DFT results

According to DD-PBE0 + transition-state theory with r2SCAN prefactors, H interstitial in amorphous In-Mg-O (In:Mg = 5:1) (model 3 (145 atoms/cell)) (remark: a learned potential made the glass; the activation energy is too high, to judge by measurements on In-Ga-Zn oxides) has a log₁₀(D / cm² s⁻¹) in charge state +1 at 100 °C of -18.6, a log₁₀(D / cm² s⁻¹) in charge state +1 at 200 °C of -14.9, a log₁₀(D / cm² s⁻¹) in charge state +1 at 300 °C of -12.5 and a log₁₀(D / cm² s⁻¹) in charge state +1 at 400 °C of -10.9.
At the DD-PBE0 + transition-state theory with r2SCAN prefactors level, amorphous indium gallium zinc oxide (In:Ga:Zn = 1:4:1 in atomic ratio) with interstitial hydrogen (model 5 (174 atoms/cell)) (remark: a learned potential made the glass; the activation energy is too high, to judge by measurements) shows a log₁₀(D / cm² s⁻¹) in charge state +1 at 100 °C of -20.6, a log₁₀(D / cm² s⁻¹) in charge state +1 at 200 °C of -16.4, a log₁₀(D / cm² s⁻¹) in charge state +1 at 300 °C of -13.6 and a log₁₀(D / cm² s⁻¹) in charge state +1 at 400 °C of -11.7.
At the HISS + transition-state theory with r2SCAN prefactors level, H interstitial in amorphous In-Ga-O (In:Ga = 1:2) (model 8 (180 atoms/cell)) (remark: a learned potential made the glass; the activation energy is too high, to judge by measurements) shows a log₁₀(D / cm² s⁻¹) in charge state +1 at 100 °C of -25.1, a log₁₀(D / cm² s⁻¹) in charge state +1 at 200 °C of -19.9, a log₁₀(D / cm² s⁻¹) in charge state +1 at 300 °C of -16.5 and a log₁₀(D / cm² s⁻¹) in charge state +1 at 400 °C of -14.1.
According to HSE06 + transition-state theory with r2SCAN prefactors, H interstitial in amorphous Ga₂O₃ (model 6 (180 atoms/cell)) (remark: a learned potential made the glass; the activation energy is too high, to judge by measurements) has a common logarithm of the defect's effective diffusion coefficient in cm² s⁻¹, 300 °C, EF = EC, trapping at charge -1 included of -15.4.
At the HSE06 + transition-state theory with r2SCAN prefactors level, H interstitial in amorphous Ga-Zn-O (Ga:Zn = 1:1) (model 5 (162 atoms/cell)) (remark: a learned potential made the glass; the activation energy is too high, to judge by measurements) shows a common logarithm of the defect's effective diffusion coefficient in cm² s⁻¹, 100 °C, EF = EC, trapping at charge -1 included of -15.0 and a common logarithm of the defect's effective diffusion coefficient in cm² s⁻¹, 200 °C, EF = EC, trapping at charge -1 included of -12.2.
According to HISS + transition-state theory with r2SCAN prefactors, amorphous indium gallium zinc oxide (In:Ga:Zn = 1:3:6 in atomic ratio) with interstitial hydrogen (model 7 (154 atoms/cell)) (remark: a learned potential made the glass; the activation energy is too high, to judge by measurements) has a common logarithm of the defect's effective diffusion coefficient in cm² s⁻¹, 100 °C, EF = EC, trapping at charge -1 included of -19.0, a common logarithm of the defect's effective diffusion coefficient in cm² s⁻¹, 200 °C, EF = EC, trapping at charge -1 included of -15.1, a common logarithm of the defect's effective diffusion coefficient in cm² s⁻¹, 300 °C, EF = EC, trapping at charge -1 included of -12.6 and a common logarithm of the defect's effective diffusion coefficient in cm² s⁻¹, 400 °C, EF = EC, trapping at charge -1 included of -10.9.
According to r2SCAN + transition-state theory, V_O in amorphous In-Zn-O (In:Zn = 1:3 at. ratio) (sample mean) (remark: a learned potential made the glass; not checked against measurements) has a log₁₀(D / cm² s⁻¹) in charge state +2 at 100 °C of -18.9, a log₁₀(D / cm² s⁻¹) in charge state +2 at 200 °C of -15.1, a log₁₀(D / cm² s⁻¹) in charge state +2 at 300 °C of -12.7 and a log₁₀(D / cm² s⁻¹) in charge state +2 at 400 °C of -11.1.
According to HSE06 (relaxed in HSE06) + transition-state theory with r2SCAN prefactors, interstitial H in amorphous In2O3 (in cells of 150 atoms) (model 6 (150 atoms/cell)) (remark: a learned potential made the glass; the activation energy is too high, to judge by measurements on In-Ga-Zn oxides) has a log₁₀(D / cm² s⁻¹) in charge state +1 at 100 °C of -20.2, a log₁₀(D / cm² s⁻¹) in charge state +1 at 200 °C of -16.1, a log₁₀(D / cm² s⁻¹) in charge state +1 at 300 °C of -13.3 and a log₁₀(D / cm² s⁻¹) in charge state +1 at 400 °C of -11.4.